Formula	Space group	Functional	Calculated band gap [eV]
K3Y2SbTe6	C2/m, #12	r2SCAN+rVV10	2.11
KCdUCl6	P-31c, #163	r2SCAN+U	1.82